orthorhombic Ni1 Pd1 Si2 (Pmn21) | PET-OMat-S (machine-learned potential) | formation energy: -0.45 eV/atom
tetragonal Hf1 N5 Nb2 Ta2 (I4mm) | SevenNet-0 (machine-learned potential) | formation energy: -1.21 eV/atom
Ga3Al3NAs5 (Pmm2) | DFT-LDA (remark: doubtful: it includes the strain energy of another functional's geometry) | formation energy: -0.29 eV/atom
hexagonal copper(II) sulfide (P63mc) | MACE-MPA-0 (machine-learned potential) (remark: doubtful: it includes the strain energy of another functional's geometry) | formation energy: -0.15 eV/atom; vs experimental value: CuS (covellite, P63/mmc): formation enthalpy = -53.1 kJ/mol, or -0.275 eV/atom (298.15 K)
orthorhombic Eu1 Nd1 Rh2 Zn2 (Pnma) | PBE+U | formation energy: -0.51 eV/atom
orthorhombic B1 C1 Ga2 W2 (Amm2) | DFT (PBEsol) | formation energy: 0.29 eV/atom
monoclinic Ag6 Au1 In4 Pd1 (Cm) | r2SCAN meta-GGA (remark: doubtful: it includes the strain energy of another functional's geometry) | formation energy: -0.13 eV/atom
cubic Al1 Mo2 (Fm-3m) | SevenNet-l3i5 (machine-learned potential) | formation energy: 0.65 eV/atom
rock-salt niobium carbide | SCAN (remark: doubtful: it includes the strain energy of another functional's geometry) | formation energy: -0.65 eV/atom; vs experimental value: formation enthalpy = -140.6 kJ/mol (fcc, 298 K)
cubic tungsten trioxide | DFT-LDA | formation energy: -2.52 eV/atom; vs experimental value: formation enthalpy = -843 kJ/mol, or -2.18 eV/atom (ReO3 type)
hexagonal B1 Cr6 Si1 Sn1 (P-6) | revPBE | formation energy: 0.04 eV/atom
monoclinic ordered Ga0.5In0.5Sb (C2/m) | r2SCAN meta-GGA | formation energy: 0.03 eV/atom
Cu2SeBr2 (Pmmm) | rev-vdW-DF2 | formation energy: -0.26 eV/atom
monoclinic Ge1 Ni1 Pd3 Si3 (Pm) | SevenNet-l3i5 (machine-learned potential) | formation energy: -0.49 eV/atom
trigonal Ge1 Pb2 Se3 (P-3m1) | SCAN (remark: doubtful: it includes the strain energy of another functional's geometry) | formation energy: -0.41 eV/atom
hexagonal C2 Si1 W1 (P63mc) | r2SCAN meta-GGA | formation energy: 0.24 eV/atom
AlB3N4 (Pmm2) | PET-OMAD-S (machine-learned potential) (remark: doubtful: it includes the strain energy of another functional's geometry) | formation energy: -0.90 eV/atom
Ge4SSeTe2 (Cm) | r2SCAN meta-GGA (remark: doubtful: it includes the strain energy of another functional's geometry) | formation energy: -0.09 eV/atom
tetragonal As1 Ba1 Ni1 O6 Sr1 (P4/nmm) | DFT (PBE) (remark: doubtful: it includes the strain energy of another functional's geometry) | formation energy: -1.71 eV/atom
SrLa2HfO6 (P21/c) | DFT-LDA | formation energy: -3.74 eV/atom
tetragonal Ca3 La1 Si8 (P-4m2) | r2SCAN meta-GGA | formation energy: -0.48 eV/atom
tetragonal Ge2 Hf1 O8 Sn1 (I-4m2) | optB88-vdW (remark: doubtful: it includes the strain energy of another functional's geometry) | formation energy: -2.30 eV/atom
orthorhombic O2 Pb1 Te1 Ti1 (Pmm2) | revPBE (remark: doubtful: it includes the strain energy of another functional's geometry) | formation energy: -1.38 eV/atom
monoclinic ordered GaP0.25As0.5Sb0.25 (Pm) | DFT (PBE) | formation energy: -0.28 eV/atom